Calculated properties

We ran HSE on an yttrium atom occupying an aluminum lattice site paired with an aluminum vacancy (Y_{Al}–V_{Al}) in aluminium nitride (charge -2, spin 1/2, about Cs symmetry, nucleus: Al with 5 N at 1.86 to 2.23 Å, 1.86 Å from the atom with the most spin) and found that its quadrupole coupling eQVzz/h of ²⁷Al is 8.88 MHz, its field-gradient asymmetry η is 0.07, its net spin on the atom (in its Voronoi cell) is -0.009 electrons, its net s spin on the atom (in its PAW sphere) is -0.004 electrons and its net p spin on the atom (in its PAW sphere) is -0.007 electrons.

When a zirconium atom occupying an aluminum lattice site paired with interstitial hydrogen (Zr_{Al}–H_{i}) in α-aluminum(III) oxide (charge -2, spin 1, about C3 symmetry, nucleus: Al with 6 O at 1.84 to 1.98 Å, 4.77 Å from the atom with the most spin, mean of 3 alike) is calculated with PBEsol on HSE06 geometries (remark: not a gapped ground state in this method; the sign means little, as η is near 1), the quadrupole coupling eQVzz/h of ²⁷Al is 2.18 MHz.